Calculated properties

Compound, Space group, System, Functional, Remark, Isotropic hyperfine constant a of the ¹H nucleus [MHz], Electron–nuclear dipolar coupling A_dip of ¹H (A∥ = A_iso + 2A_dip) [MHz], net unpaired spin inside the atomic Voronoi polyhedron [electrons]
monoclinic ZrO2, "P2_1/c, #14", "complex of Mg on the Zr site and a H interstitial defect, charge 0, spin 1/2, about C1 symmetry, nucleus: H with 1 O at 0.99 Å, 1 Mg at 2.12 Å and 1 Zr at 2.50 Å, part of the defect, 2.94 Å from the atom with the most spin", HSE06, this charge is never the stable one, -0.55, 2.44, 0.000
cubic Y2O3, "Ia-3, #206", "complex of a H interstitial defect and a H interstitial defect, charge -1, spin 1/2, about C3 symmetry, nucleus: H with 4 Y at 2.31 Å and 6 O at 2.54 to 2.59 Å, part of the defect, 4.17 Å from the atom with the most spin", DD-PBE0 on HSE06 geometries, this charge is never the stable one, 0.53, 0.86, 0.000
hexagonal La2O3, "P-3m1, #164", "complex of an O vacancy defect and a H interstitial defect, charge -3, spin 1, on the O site with 4 La at a mean 2.39 Å, about C3v symmetry, nucleus: H with 4 La at 2.28 to 2.38 Å, part of the defect, 2.28 Å from the atom with the most spin", r2SCAN on HSE06 geometries, not fully relaxed, 0.29, -0.66, 0.034
anatase TiO2, -, "complex of Mg on the Ti site and a H interstitial defect, charge 0, spin 1/2, about Cs symmetry, nucleus: H with 1 O at 0.97 Å, part of the defect, 4.58 Å from the atom with the most spin", r2SCAN on HSE06 geometries, this charge is never the stable one, -0.01, 0.69, 0.000